1. NaLa2RhO6 in P21/c: r²SCAN calculated bandgap 0.1 eV
2. AlNb2Pt in P4/mmm, tetragonal: r²SCAN unscreened plasma frequency 5.93 eV, r.m.s. Fermi speed 5.78 ×10⁵ m/s, product of resistivity and mean free path 8.75 ×10⁻¹⁶ Ω m², minimum plasma frequency 5.03 eV, ω_p,max 6.33 eV, resistivity–mean free path product along the best axis 7.60 ×10⁻¹⁶ Ω m²